Calculated properties

nickel monosilicide [Pnma], random substitution of nickel by molybdenum, 6% of Ni sites, equivalent to 3.1 per 100 total lattice sites by DFT-PBEsol (remark: a cell changed shape, which a film might not allow) -> crystallographic density Dx 6.14 g/cm³, (V − V_perfect)/V_perfect at equal number of lattice sites (uncertainty ≥ 0.5 pp) 1.8 %
amorphous phase of Ru36Mo54N10, melt-and-quench method by DFT-PBEsol (remark: a learned potential made the glass) -> density d 10.6 g/cm³
amorphous Zr41Si11N48 by DFT (r2SCAN) (remark: not checked against measurements; a learned potential made the glass) -> density 5.44 g/cm³, rough bulk modulus 140 GPa
O-deficient, Ba-doped monoclinic HfO2 (P21/c), 6.25% of cation sites holding Ba and 3.12% of O sites empty for charge neutrality, Hf30Ba2O62 SQS supercell, one configuration, matched to the polar phase's (111) plane at 0% biaxial strain, own lowest-energy orientation by r2SCAN+rVV10 (remark: the monoclinic phase is strongly distorted) -> volumetric mass density 9.737 g/cm³, effective frequency of the polar phonons 235 1/cm
nickel monoaluminide [Pm-3m], random substitution of aluminum by zinc, 12% of Al sites, equivalent to 6.1 per 100 total lattice sites by DFT-PBEsol -> crystallographic density Dx 6.42 g/cm³, (V − V_perfect)/V_perfect at equal number of lattice sites (uncertainty ≥ 0.5 pp) 0.1 %
titanium(III) nitride [Fm-3m], random substitution of titanium by tantalum, 6% of Ti sites, equivalent to 2.9 per 100 total lattice sites by DFT-PBEsol -> crystallographic density Dx 6.14 g/cm³, (V − V_perfect)/V_perfect at equal number of lattice sites (uncertainty ≥ 0.5 pp) 0.8 %
TiSi2 [Fddd], randomly placed Re atoms on Ti sites, 11.9 per 100 lattice sites, or 36% of the Ti sites by DFT-PBEsol -> crystallographic density Dx 6.35 g/cm³, (V − V_perfect)/V_perfect at equal number of lattice sites (uncertainty ≥ 0.5 pp) -3.0 %
Hf0.5Zr0.5O2 (polar orthorhombic Pca2₁) doped with Ag on 6.25% of the cation sublattice and charge-balanced by vacancies on 4.69% of O sites, σ = 0, single SQS configuration, Hf15Zr15Ag2O61 by r2SCAN+rVV10 -> volumetric mass density 8.073 g/cm³, effective frequency of the polar phonons 277 1/cm
moly disilicide [I4/mmm], random substitution of silicon by molybdenum, 3.2 per 100 lattice sites, i.e. 5% of the Si sublattice, ferromagnetic initialization by DFT-PBEsol (remark: relaxed without spin) -> crystallographic density Dx 6.52 g/cm³, (V − V_perfect)/V_perfect at equal number of lattice sites (uncertainty ≥ 0.5 pp) 1.4 %
tetragonal (P42/nmc) Hf0.5Zr0.5O2 with La on 12.5% of the cation sites and F on 6.25% of the anion sites, stress-free, one quasi-random Hf14Zr14La4O60F4 cell by r2SCAN+rVV10 (remark: the tetragonal cell is distorted, and is tetragonal only on average) -> volumetric mass density 7.917 g/cm³, effective frequency of the polar phonons 246 1/cm
solid Pd(C11H11N2)(acac) (C11H11N2 has SMILES Cc1cc(C)c(-c2ccccn2)[n-]1), molecular crystal, space group P21/c, 8 formula units per primitive cell by rev-vdW-DF2 -> mass per unit volume 1.688 g/cm³, unit-cell length along the unique axis 12.624 angstrom
dinickel silicide [Pnma], random distribution of interstitial carbon, 6.2 for every 100 atomic sites of the perfect crystal by DFT-PBEsol -> crystallographic density Dx 7.33 g/cm³, (V − V_perfect)/V_perfect at equal number of lattice sites (uncertainty ≥ 0.5 pp) 5.0 %
solid Pb(C9H16NS2)2 (C9H16NS2 has SMILES CCN(C(=S)[S-])C1CCCCC1), 2 formula units per primitive cell of the P-1 molecular crystal by rev-vdW-DF2 -> mass per unit volume 1.860 g/cm³, lowest optical phonon frequency at q = 0 26 1/cm
solid Cd(C6H10NS2)2(py) (C6H10NS2 has SMILES S=C([S-])N1CCCCC1), 4 formula units per primitive cell of the P21/c molecular crystal by rev-vdW-DF2 -> mass per unit volume 1.660 g/cm³, unit-cell length along the unique axis 9.751 angstrom
elemental tantalum [Im-3m], random substitution of tantalum by antimony, 12.0 for every 100 atomic sites of the perfect crystal by DFT-PBEsol -> crystallographic density Dx 16.1 g/cm³, (V − V_perfect)/V_perfect at equal number of lattice sites (uncertainty ≥ 0.5 pp) 2.4 %
t-phase HfO2 (P42/nmc) with 12.5% Ho (cation-site basis) and 3.12% compensating O vacancies (O-site basis), σ = 0, single SQS configuration, Hf28Ho4O62 by r2SCAN+rVV10 (remark: the tetragonal cell is distorted, and is tetragonal only on average) -> volumetric mass density 10.339 g/cm³